WC run on hexagonal Mn₂SbBi(112̄0) slab (space group No. 187), 4.2 Å thick finished: magnetization M = 1.7 μB/atom
PBE run on hexagonal intermetallic CoZn(101̄0) slab (space group No. 194), 9.0 Å thick finished: magnetization M = 0.7 μB/atom
PBEsol run on CrGeTe₂, (101̄0)-cut slab, roughly 11 angstroms thick, using the ordered phase's crystallographic axes, outermost tellurium atoms replaced by selenium (remark: doubtful: the cell may not be fully relaxed) finished: magnetization M = 1.0 μB/atom
AM05 run on CoRhAl (space group P3m1), (11-20) surface, 4.0 Å film finished: magnetization M = 0.6 μB/atom
r2SCAN run on rhombohedral BaSrLaRuO₆ (space group No. 146) finished: magnetization M = 0.3 μB/atom
PBE run on tetragonal intermetallic MnNiAl₂(110) slab (space group No. 123), 9.9 Å thick finished: magnetization M = 0.6 μB/atom
PBE run on cubic ZnNiCr₄Se₈ (zinc nickel chromium selenide) (space group No. 216) (remark: doubtful) finished: magnetization M = 0.7 μB/atom
PBE+D3(BJ) run on rhombohedral titanium tribromide (TiBr₃) (space group No. 148), two-dimensional (2D) nanosheet, 2L finished: magnetization M = 0.2 μB/atom
PBEsol run on orthorhombic intermetallic MnCoPtNi(110) slab (space group No. 25), 8.5 Å thick finished: magnetization M = 1.6 μB/atom
WC run on hcp Gd (space group P63/mmc), (0001) surface, 8.7 Å film finished: magnetization M = 7.8 μB/atom
revPBE run on B2 CoFe (space group Pm-3m) finished: magnetization M = 2.3 μB/atom; vs measured: saturation moment per atom = 2.4 μB (nearly complete atomic order)
PBEsol run on trigonal CrSeTe (space group No. 156), two-dimensional (2D) nanosheet, 3L finished: magnetization M = 0.8 μB/atom